Compound  Space group  Case  Functional  Result
trigonal CoAgGa  P3m1  AFM stacking of FM (10-11) layers  GGA-PBE  density 8.829 g/cm³; mean distance to the nearest neighbour 2.549 Å
TaNb2CO2  Cm  -  GGA-PBE  density 9.982 g/cm³; mean distance to the nearest neighbour 2.234 Å; lattice constant a 7.862 Å; lattice constant b 2.969 Å; lattice constant c 5.946 Å; β of the conventional cell 100.0 °